{"compound": "silver metaphosphate", "space_group": "P21/c", "method": "DFT-r2SCAN", "calculated least direct gap [eV]": 2.30, "calculated band gap with spin-orbit coupling [eV]": 2.26}
{"compound": "SrNbF6", "space_group": "R-3m", "method": "DFT-r2SCAN", "volume [Å³ per atom]": 21.2}
{"compound": "GaAl2N3", "space_group": "Cmc21", "method": "DFT-r2SCAN", "density [g/cm³]": 4.28, "energy above competing phases [meV/atom]": 2, "cohesive energy [eV/atom]": 5.37}
{"compound": "intermetallic FeCoBe2(112) slab", "space_group": "I4/mmm", "method": "DFT-r2SCAN", "surface energy [J/m²]": 2.32}
{"compound": "Sr4Cu(PO4)3", "space_group": "I-42d", "method": "DFT-r2SCAN", "formation energy [eV per atom]": -2.86}
{"compound": "RaLa2O4 (radium lanthanum oxide)", "space_group": "Pnma", "method": "DFT-r2SCAN", "bulk modulus [GPa]": 94}
{"compound": "LiMnVO4", "space_group": "Cmcm", "method": "r²SCAN+U", "largest atomic moment [μB]": 4.19, "magnetisation [T]": 0.00, "lead of parallel spins over the best other order [meV per magnetic atom]": -10}
{"compound": "AuGaS2 (gold gallium sulfide)", "space_group": "Ibam", "system": "(010) slab", "method": "HSE06, as a correction to r²SCAN+rVV10", "ionisation energy by HSE06 [eV]": 5.24, "electron affinity by HSE06 at the most stable face [eV]": 3.92}
{"compound": "indium bismuthide", "space_group": "P4/nmm", "method": "DFT (LDA)", "shear modulus [GPa]": 18, "Young's modulus [GPa]": 48}
{"compound": "Ag16Mg7PdSi8Se32", "space_group": "P-42m", "method": "HSEsol", "calculated band gap with spin-orbit coupling [eV]": 0.72, "density [g/cm³]": 5.05, "energy above competing phases [meV/atom]": 46}
{"compound": "Bi13O20 (bismuth oxide)", "space_group": "P23", "method": "DFT-HSE06", "calculated band gap [eV]": 1.63}
{"compound": "Mg2GeS4(100) slab", "space_group": "Pnma", "system": "against: water", "method": "band alignment (HSE06, as a correction to r²SCAN)", "margin for making hydrogen at pH 7 by HSE06 [eV]": -0.10, "margin for making oxygen at pH 7 by HSE06 [eV]": 2.37, "limiting margin for splitting neutral water by HSE06 [eV]": -0.10}
{"compound": "CdAlSbS(01-18) slab", "space_group": "R3m", "method": "r²SCAN+rVV10", "surface energy [J/m²]": 0.68}
{"compound": "intermetallic Ti5CuAl4(120) slab", "space_group": "P4/m", "method": "DFT-r2SCAN", "surface energy [J/m²]": 1.86}
{"compound": "CsK2Sb", "space_group": "Fm-3m", "experimental value": "band gap = 1.0 eV (cubic, AlCu2Mn type, p-type)", "method": "G₀W₀@r²SCAN", "electrons' onset of fast impact ionisation by G0W0 [eV]": 4.8, "holes' onset of fast impact ionisation by G0W0 [eV]": 7.2, "lifetime of electrons 15 eV above the conduction bottom by G0W0 [fs]": 0.49, "calculated band gap by G0W0, as the ionisation rates use it [eV]": 2.55}
{"compound": "NaHfS2", "space_group": "P63/mmc", "system": "interstitial He", "method": "DFT-r2SCAN", "binding energy of one added He atom [eV]": -0.49, "volume that one added He atom takes up [Å³]": 4.2, "change of the cell's net moment with one He atom added [μB]": 0.00}
{"compound": "Lu2OCl4", "space_group": "Pnna", "method": "DFT-r2SCAN", "formation energy [eV per atom]": -2.84}
{"compound": "NbMo3O11 (niobium molybdenum oxide)", "space_group": "P21/m", "method": "r²SCAN+rVV10", "remark": "the magnetic order is undecided", "largest atomic moment [μB]": 0.28, "magnetisation [T]": 0.04, "size of the spin polarisation at Fermi level [%]": 73, "lead of parallel spins over the best other order [meV per magnetic atom]": -4}
{"compound": "BiGaO3 (bismuth gallium oxide)", "space_group": "P4mm", "method": "r²SCAN+D4", "calculated band gap [eV]": 2.31}
{"compound": "Ga2Al4O9 (gallium aluminum oxide)", "space_group": "C2/m", "method": "DFT-HSE06", "calculated band gap [eV]": 5.53}
{"compound": "intermetallic Mn4Fe3Ga2", "space_group": "P-1", "method": "DFT-r2SCAN", "volume [Å³ per atom]": 13.4}
{"compound": "Cu2S", "space_group": "Cmcm", "experimental value": "Cu2S (phase not stated): formation enthalpy = -79.5 kJ/mol, or -0.275 eV/atom", "method": "DFT-r2SCAN", "formation energy [eV per atom]": -0.20}
{"compound": "CuGaGeS4(001) slab", "space_group": "I-4", "system": "slab: large", "method": "the study of adsorption in HSE06+D4 (starting from r²SCAN's structures)", "adsorption energy of CO by HSE06+D4 [eV]": -0.82}
{"compound": "Mn2Rh2Sb (manganese rhodium antimonide)", "space_group": "P4/nmm", "system": "(001) slab", "method": "RPBE", "adsorption energy of O by RPBE [eV]": 1.05, "adsorption energy of CO by RPBE [eV]": -0.51, "adsorption energy of O less that of CO by RPBE [eV]": 1.57}